Calculated properties

As2CuYb [P4/nmm, No. 129], (100) face, 3.9 Å film; BLYP; electronic density of states near the Fermi level (within about 0.2 eV) 0.675 states/eV per atom
C2NZr6 [P42/mnm, No. 136], (110) face, 7.7 Å film; HISS; electronic density of states near the Fermi level (within about 0.2 eV) 0.635 states/eV per atom
A15 Cr3Ir, Al atom occupying an Ir lattice site (Al_Ir), 1 in 8; r²SCAN; electronic density of states near the Fermi level (within about 0.4 eV) 1.185 states/eV per atom
Ir5Ta3 [Cmmm, No. 65], neutral Ir vacancy (V_Ir) (site 1 of 3), 32-atom cell; HSE06; electronic density of states near the Fermi level (within about 0.4 eV) 0.441 states/eV per atom
IrTa [Pmma, No. 51]; r²SCAN; electronic density of states near the Fermi level (within about 0.4 eV) 0.734 states/eV per atom
CO2Zr6 [P-31m, No. 162], (10-10) face, 4.9 Å film; r2SCAN+rVV10; vacuum work function 3.23 eV
Hf2Te3 [R-3, No. 148], P atom occupying a Te lattice site (P_Te), 1 in 18; GGA-PBEsol; electronic density of states near the Fermi level (within about 0.4 eV) 0.452 states/eV per atom
HfNbTa [Cm, No. 8]; r²SCAN; length of lattice vector a 8.208 Å; lattice parameter b 4.734 Å; c lattice constant 2.973 Å; ρ 13.00 g/cm3; avg. NN distance rNN 2.860 Å; mean nearest-neighbour (NN) distance of hafnium for a coordination number of 14 3.107 Å
Mo2O4Zn [P-1, No. 2], neutral Mo vacancy (V_Mo) (site 2 of 2), 42-atom cell, from the pure elements; BEEF-vdW (remark: doubtful: it includes the strain energy of another functional's geometry); defect formation energy 0.30 eV
Hf3SSe9Zr2 [P3m1, No. 156], neutral Zr antisite on the Hf site (Zr_Hf) (site 1 of 3), 45-atom cell; vdW-DF3-opt2; calculated widest band gap in the vicinity of the Fermi level 0.341 eV; calculated E_LUMO − E_HOMO 0.341 eV
GeSb4Zn3 [I-42m, No. 121], neutral Zn vacancy (V_Zn) (site 2 of 2), 32-atom cell, from the pure elements; PET-OMAD-S (machine-learned potential); defect formation energy 1.24 eV
Pt3S4SeTe, neutral S vacancy (V_S) (site 2 of 2) in a sheet, 36-atom cell; rev-vdW-DF2 (remark: doubtful); conduction band minimum below the vacuum level 4.24 eV
AgMg3Pt12 [P4/mmm, No. 123], In atom occupying a Mg lattice site (In_Mg) (site 1 of 2), 1 in 6; vdW-DF3-opt2 (remark: doubtful: it includes the strain energy of another functional's geometry); substitutional energy 0.95 eV
VRu2Ga [Fm-3m], neutral Ga-on-V antisite, 32-atom cell; GGA-PBEsol; electronic density of states near the Fermi level (within about 0.4 eV) 0.412 states/eV per atom
Cr3Mo5N8 [P3m1, No. 156], S atom occupying a N lattice site (S_N) (site 7 of 8), 12.5% S; HISS; electronic density of states near the Fermi level (within about 0.4 eV) 0.314 states/eV per atom
TaAl2 [Pnma], neutral O interstitial, 24-atom cell, Ta-rich; MACE-MPA-0 (machine-learned potential); defect formation energy -2.01 eV